DFT results

At the GGA-PBE level, ZnSiS3 in No. 9 (remark: doubtful) shows a hole conductivity effective mass (directional harmonic mean) of 1.408 m₀. According to r2SCAN+D3(BJ), tungsten sulfoselenide (WSeS) in No. 164 (2/2 superlattice) has a relative permittivity εr (electronic contribution, averaged over directions) of 11.32 and a long-wavelength refractive index n∞ averaged over polarisation directions of 3.365.